First-principles data

1. BiGeO6Sb [#163]: DFT (r2SCAN) high-frequency dielectric constant ε_∞ 4.63, ε_ionic 19.9, real part of the refractive index 2.15, refractive index anisotropy (Δn) 0.001, reflectance R (hν < E_g) 0.134, electronic polarisability 15.0 Å³ per formula unit
2. alpha-Bi: HSE06 + SOC undoped electrical conductivity over relaxation time along the a axis at 300 K 6.0 ×10¹⁸ per Ω m s, undoped electrical conductivity over relaxation time along the a axis at 600 K 12 ×10¹⁸ per Ω m s, undoped electrical conductivity over relaxation time along the a axis at 900 K 21 ×10¹⁸ per Ω m s, intrinsic σ/τ along c at 300 K 4.4 ×10¹⁸ per Ω m s, intrinsic σ/τ along c at 600 K 7.9 ×10¹⁸ per Ω m s, intrinsic σ/τ along c at 900 K 14 ×10¹⁸ per Ω m s
3. Cu2O4Zn [#88], at 600 K: DFT (r2SCAN) phonon frequency below which 50% of the heat is carried for a grain size of 100 nm 78 cm^-1, phonon frequency below which 90% of the heat is carried for a grain size of 100 nm 242 cm^-1
4. Al2S3SeZn [#1], at 300 K: DFT (r2SCAN) phonon frequency at which cumulative κ_lat reaches 50% of the total 47 cm^-1, phonon frequency at which cumulative κ_lat reaches 90% of the total 82 cm^-1
5. BeP2 [#92], at 300 K: DFT (r2SCAN) intragranular κ_lat along the a axis (grain size 100 nm) 19 W/mK, intragranular κ_lat along the b axis (grain size 100 nm) 19 W/mK, c-axis lattice thermal conductivity of a single 100 nm grain 11 W/mK
6. Ga2Se2S [Cc], at 300 K: DFT (r2SCAN) intragranular κ_lat along the a axis (grain size 100 nm) 3.4 W/mK, intragranular κ_lat along the b axis (grain size 100 nm) 2.8 W/mK, c-axis lattice thermal conductivity of a single 100 nm grain 4.3 W/mK
7. AgCo2CuF8 [#65]: r2SCAN+U (remark: has imaginary modes) minimum phonon frequency (negative if imaginary) -57 cm^-1
8. GeIn2MgO6 [#146]: DFT (r2SCAN) ω_LO,max 679 cm^-1
9. D03 Fe3Ga [Fm-3m]: DFT (r2SCAN) peak center of the strongest Raman line 181 cm^-1
10. CdC10N2H8I2 [#65], conduction electrons: r2SCAN + SOC peak τ-scaled power factor σS²/τ at 300 K 4.9 ×10¹⁰ W/(m K² s), peak τ-scaled power factor σS²/τ at 600 K 7.2 ×10¹⁰ W/(m K² s), peak τ-scaled power factor σS²/τ at 900 K 8.0 ×10¹⁰ W/(m K² s)
11. AgNbRb2S4 [#70]: r2SCAN+rVV10 and r2SCAN vibrational frequency with the highest IR intensity 416 cm^-1, band strength A of the most intense IR absorption 512 km/mol, combined IR intensity of all vibrational modes 1254 km/mol, ω_LO,max 444 cm^-1
12. BrEuI [#62], at 300 K: r2SCAN+rVV10 phononic part of the thermal conductivity for heat flow along the crystallographic a axis 0.87 W/mK, phonon thermal conductivity along b 0.83 W/mK, κ_L,c 0.79 W/mK